amorphous SiO$_{2}$ with 4.1×10¹⁴ OH/cm², reaction CHO2* + H2O → HCOOH + OH* at a full inhibitor layer of HCOOH (bound by HCOOH + OH* → CHO2* + H2O; 4.1 per nm²), 1.45 nm² surface unit cell, gas-phase pressure of 10 Pa
functional: transition-state theory on rev-vdW-DF2//r2SCAN+rVV10
remark: r2SCAN+rVV10 missed its lab check on layers' densities and losses; one patch of a glass that a learned potential made; the reference surface relaxed to a lower form; the slab has a lower form
activation energy of the reaction from the adsorbed state, from the local Arrhenius slope at 250 °C: 0.32 eV
log10 of the surface reaction rate constant relative to the adsorbed state, k in s⁻¹, T = 250 °C: 7.3
lg(k$_{rev}$/s⁻¹), T = 250 °C: 5.9
Arrhenius activation energy for product desorption into the gas phase at 250 °C: 0.33 eV
common logarithm of k$_{des}$ in s⁻¹ for the volatile product at 250 °C: 13.0
log10 of the fraction of impinging molecules that react at 250 °C: -3.8

a-Si$_{3}$N$_{4}$ with 4.3 NH$_{2}$/nm² and 4.3 NH/nm², reaction N-H* + Ru(EtCp)2 → N-Ru(EtCp)* + EtCpH (Ru(EtCp)2 = bis(ethylcyclopentadienyl)ruthenium) at a full inhibitor layer of butanal (bound by butanal → C4H8O*; 0.9 per nm²), 1.16 nm² surface unit cell, gas-phase pressure of 10 Pa
functional: transition-state theory on r2SCAN+rVV10
remark: not checked against measurements; its edge-sharing tetrahedra may be unusually reactive; one patch of a glass that a learned potential made; the slab has a lower form; with estimated vibrations
activation energy of the reaction from the adsorbed state, from the local Arrhenius slope at 250 °C: 2.45 eV
log10(A / s⁻¹) for the reaction from the adsorbed state at 250 °C: 12.9
log10 of the surface reaction rate constant relative to the adsorbed state, k in s⁻¹, T = 250 °C: -10.6
lg(k$_{rev}$/s⁻¹), T = 250 °C: 6.5
Arrhenius activation energy for product desorption into the gas phase at 250 °C: 0.98 eV
log10 of the attempt frequency for desorption of the volatile product in s⁻¹ at 250 °C: 18.4